DFT results

[DFT-HSE06] VMoN2 in P-3m1: volume = 9.1 Å³/atom
[DFT-HSE06] Ti₂ZnN in C2/m: volume = 12.9 Å³/atom
[DFT-r2SCAN] Na₂RhO₂F in P3̄m1: volume = 11.1 Å³/atom
[CHGNet 0.3.0 (machine-learned potential)] IrN₂ in P2₁/c, -2.4% (010) biaxial strain (remark: doubtful): volume = 9.0 Å³/atom
[DFT-HSE06] Nb2MoZn in P4/mmm, -1.5% uniaxial strain along [110]: volume = 16.3 Å³/atom
[DFT-r2SCAN] Ba2Lu2O5 in P4/mmm, at 8 GPa: volume = 16.0 Å³/atom
[HSE12] Y₂PdTe in R3m: volume = 27.3 Å³/atom
[BEEF-vdW] MoAl₇ in P2/m: volume = 15.9 Å³/atom